Simulation summary

1. Mo2TeSeS2 (P3m1): r2SCAN+rVV10 absorption of a small sphere in water (400 to 700 nm) 6.0 μm²/μm³, absorption of a small sphere in water (700 to 1350 nm) 0.97 μm²/μm³
2. CuSc5Se4 (I4/m): DFT (r2SCAN) absorption of a small sphere in water (400 to 700 nm) 25 μm²/μm³, absorption of a small sphere in water (700 to 1350 nm) 9.1 μm²/μm³